Calculated properties

Formula; System; Method; Remark; Result
Ge(001)-(2×1):H surface, apart from the reacting sites; "reaction SiCl3* + H* → SiCl2* + HCl(g) (elimination from an adsorbed fragment; the group's Cl leaves with the other site's H, and its Si atom bonds to that site) at neighbouring atoms of two dimers in one row (Ge-SiCl3 and Ge-H), 2.56 nm² simulation cell"; r2SCAN+rVV10; not checked against measurements; "forward activation energy 2.83 eV; backward barrier from the adsorbed products 1.21 eV"
the first intermediate in the aqueous cleavage of the Si-N bond of SiF2-NH in the ring SiF2NH(SiH2NH)3 (a cluster model of silicon nitride) by acid hydrolysis with H3O⁺; "3 further explicit waters, etchant at 1 mol/L, associative path; at this point: adduct"; ωB97M-V/SMD//B3LYP-D4; -; "Wiberg bond index of the Si–N bond to the leaving group 0.53; partial charge on the central Si from IAO population analysis 1.92 e; q_IAO(leaving N) -0.95 e; Wiberg bond index (WBI) for the new Si-O bond 0.60"
amorphous In-Ga oxide (In:Ga = 2:1); "O atom (bonded to 4 In; 3.04 Å from the defect) at an O vacancy (charge 0; the missing O was bonded to 2 In and 1 Ga; nearest metals Ga at 1.6 Å, In at 1.9 Å, In at 2.6 Å, Ga at 3.1 Å and In at 3.6 Å)"; LAK on r2SCAN geometries; "such values missed their lab check; a learned potential made the glass"; C_Q (e²qQ/h) of ¹⁷O 2.02 MHz
non-crystalline Y2O3; reaction Y-O + NH3 → Y-NH2 + H-O of one molecule with one Y-O bond, at the saddle point for a chosen 2.21 Å Y–O bond whose attacked Y is bonded to 6 O and whose leaving O is bonded to 4 Y at 94°, 106° and 132° to it; r2SCAN+rVV10; "a learned potential made the glass; other bonds change too; the highest of 2 saddles; the attacked bond doesn't fully break"; "partial-Hessian imaginary frequency (remaining host atoms fixed) 537 1/cm; Y–O distance for the scissile bond (attacked to departing atom) 2.52 Å; Y–N distance (attacked atom to the molecule's N) 2.63 Å; interatomic distance between the reacting molecule's N and the migrating H 1.95 Å; interatomic distance between the departing O and the migrating H 0.98 Å"
cubic diamond (carbon); substitutional aluminum neighboring substitutional beryllium, lowest-energy configuration for each charge state; DD-r2SCAN; -; "P_min (q = -1, EF at VBM), lowest principal value of the elastic dipole tensor Pij (P > 0 for expansion) 7.0 eV; intermediate principal value of the force dipole tensor (elastic dipole, positive for dilation of the crystal) in the -1 charge state, EF at the valence band top 40.3 eV; elastic dipole tensor, max. principal value (q = -1, EF at VBM, > 0 for expansion) 40.3 eV"
interstitial H atom just below the stepped (211) surface of rhodium; energetically most favourable site 2.15–4.3 Å into the slab, at 1.4 H atoms per square nanometre; r2SCAN+rVV10 on rescaled rev-vdW-DF2 geometries; the slab may have a lower magnetic state; absorption energy of H relative to ½ H2(g) (negative = exothermic) 0.28 eV
substrate-free Hf0.5Zr0.5O2 film with a thickness of 6 cation layers, cut parallel to the (001) plane of the polar Pca21 crystal; P along c, Hf/Zr alternating planes, 1×2, +P face capped with 2 OH⁻ and −P face with 2 H⁺, 2×Lu_Hf and 1×V_O per 53 Å² cell, dopants in the centre layers; r2SCAN+rVV10; not checked against measurements; "average effective coordination number of Lu 5.8; mean lutetium bond length ⟨d⟩ 2.192 Å; avg. Lu partial charge (Bader) 2.12 e; shortest Lu–Lu distance 3.40 Å; shortest Lu–V_O distance 1.98 Å; mean Δ(bond vector) far from dopants 0.14 Å"
polar Pca2_1 Hf0.5Zr0.5O2(001) slab between two RuAl(110) electrodes held at the same potential; 8 cation planes thick, ordered alloy, CsCl-type RuAl strained to fit the film, abrupt single-domain model, polarization counted from cubic fluorite, with 1 O added for each outermost cation at its top interface, polarized toward the top interface; TASK on r2SCAN+rVV10 geometries; the same calculation in HSE06 missed its lab check; "electron Schottky barrier height with polarization pointing away from the interface 1.95 eV; electron Schottky barrier height with polarization pointing toward the interface 1.84 eV; Φp (P pointing away from the interface) 3.39 eV; hole injection barrier at the electrode to which the polarization points 3.50 eV"